Calculated properties

| Crystal | Case | Theory | Remark | Result |
|---|---|---|---|---|
| MgZnO2(Pmc21):Al_Mg 6.25%, 1.3×10²¹ cm⁻³ | non-SOC calculation, ordered alloy host at its undoped r2SCAN lattice constants, periodic neutral impurity array | LAK on r2SCAN geometries | the same calculation in HSE06 missed its lab check | Fermi level relative to the valence band maximum 3.887 eV; energy upshift ΔE of the fundamental absorption edge 1.045 eV; electron optical effective mass 0.508 mₑ; Drude plasma frequency 1.90 eV |
| silicon-doped cubic BN (space group F-43m), 1.56% B-site substitution, 1.3×10²¹ cm⁻³ | regularly spaced neutral dopants, constrained to the pristine r2SCAN cell, no SO coupling | TASK on r2SCAN geometries | the same calculation in HSE06 missed its lab check | Fermi level relative to the valence band maximum 5.803 eV; electron optical effective mass 0.398 mₑ; Drude plasma frequency 2.14 eV |
| AlP:Ge (F-43m, N_Ge = 3.8×10²⁰ cm⁻³, 1.56% of Al sites) | regularly spaced neutral dopants, constrained to the pristine r2SCAN cell, no SO coupling | LAK on r2SCAN geometries | the same calculation in HSE06 missed its lab check; dopant states pin the Fermi level, so the carrier count is an estimate | Fermi level relative to the valence band maximum 2.499 eV; electron optical effective mass 0.406 mₑ; Drude plasma frequency 0.682 eV |
| Al-doped wurtzite CdSe (P6₃mc) with 6.25% of the Cd sites replaced by Al (1.1×10²¹ cm⁻³) | neutral dopants in a periodic supercell, lattice constants fixed at the undoped r2SCAN+rVV10 values, without SOC | LAK on r2SCAN geometries | the same calculation in HSE06 missed its lab check; the Fermi level is uncertain | Fermi level relative to the valence band maximum 2.777 eV; energy upshift ΔE of the fundamental absorption edge 1.390 eV |
| InGaZnO4:Br (R3m) at a doping concentration of 7.7×10²⁰ cm⁻³ (1.56% of O replaced) | Ga and Zn in different layers, q = 0 dopant with periodic images, nearest neighbors 1 Ga and 3 Zn, r2SCAN lattice of the undoped host, no SOC | TASK on r2SCAN geometries | the same calculation in HSE06 missed its lab check | Fermi level relative to the valence band maximum 3.646 eV; energy upshift ΔE of the fundamental absorption edge 0.978 eV; electron optical effective mass 0.392 mₑ; Drude plasma frequency 1.64 eV |
| Zr-doped Zn2SnO4 (P4122), 6.25% Zr_Zn, 1.5×10²¹ cm⁻³ | neutral dopants periodically arranged on sites of symmetry 2 with 6-fold oxygen coordination, undoped lattice constants from r2SCAN, SOC omitted | HSE06 on r2SCAN geometries | this method missed its lab check; another form is close in energy, and other methods may prefer it | Fermi level relative to the valence band maximum 4.971 eV; energy upshift ΔE of the fundamental absorption edge 1.746 eV; electron optical effective mass 0.590 mₑ; Drude plasma frequency 2.69 eV |
| InN:C (P6₃mc) with [C] = 4.5×10²⁰ cm⁻³ (1.39% of In sites) | neutral dopant array, unrelaxed cell (undoped r2SCAN lattice), site symmetry m, SOC off | r²SCAN | the same calculation in HSE06 missed its lab check | Fermi level relative to the valence band maximum 1.295 eV; energy upshift ΔE of the fundamental absorption edge 1.330 eV; electron optical effective mass 0.345 mₑ; Drude plasma frequency 1.33 eV |